When Cs2CuAuI6 (I4/mmm, No. 139) is calculated with r²SCAN, the conduction-band effective mass is 0.44 m₀.

We ran r²SCAN+SOC on the (0001) surface of VIr3 (P63/mmc) (8.6 Å film) and found that its E_vac − E_F is 5.47 eV.

When Sc2MnRh3 (Cmmm, No. 65) is calculated with PBEsol, the lattice parameter a is 4.361 angstrom, the b-axis length is 13.14 angstrom, the lattice constant c is 3.179 angstrom, the density is 8.266 g/cm^3, the mean nearest-neighbor separation is 2.666 angstrom and the minimum interatomic distance is 2.655 angstrom.

We ran r²SCAN-L on the (100) BaIrPtGa2 surface (P4/nmm, No. 129) (thickness t = 6.6 Å) (remark: doubtful) and found that its DOS within ~0.2 eV of E_F is 0.458 states/eV per atom.

When neutral antisite zirconium on the zinc sublattice (ZrZn) in Zr4ZnO2 (P2_1/m, No. 11) (supercell size: 28 atoms) is calculated with HSE06, the DOS within ~0.4 eV of E_F is 0.393 states/eV per atom.

When the (101) surface of Ti3Ni2 (P4/mmm) (8.7 Å film) is calculated with PBEsol, the γ_surf is 2.38 J m⁻².

We ran SCAN on InAlPSb (Cc, No. 9) and found that its hole effective mass (harmonic mean over directions) is 0.176 m₀.

We ran PBEsol on a neutral cadmium vacancy defect (VCd) (site 3 of 4) in Cd4Zn3Te7 (Imm2, No. 44) (supercell size: 28 atoms) and found that its calculated widest band gap in the vicinity of the Fermi level is 0.816 eV and its calculated HOMO-LUMO energy gap ΔE_HL is 0.000 eV.

We ran PET-OMat-S (machine-learned potential) on Hf2MoPd (P4/mmm, No. 123) (remark: without LO-TO splitting) and found that its highest-frequency Γ mode without LO–TO splitting is 196 cm⁻¹.

We ran mBEEF on the (010) Cd2SnO4 surface (C2/m, No. 12) (thickness t = 8.2 Å) (remark: doubtful: it includes the strain energy of another functional's geometry) and found that its γ_surf is 0.90 J m⁻².

We ran PBEsol on a thin film exposing the (110) face of Cs2RbScF6 (thickness ≈ 13 Å, indices referred to the ordered cell, Br substituted for the outermost F) and found that its valence band maximum below the vacuum level is 4.83 eV.

Measurements on undoped ZnSiP2 (I-42d) find a band gap of 2.08 eV (300 K, pseudodirect, reflectance spectra). When a lead-for-silicon substitution (PbSi) in chalcopyrite ZnSiP2 (I-42d, No. 122) (doped with 25% lead) is calculated with evGW0@r²SCAN, the calculated widest band gap in the vicinity of the Fermi level is 1.406 eV and the calculated HOMO-LUMO energy gap ΔE_HL is 1.406 eV.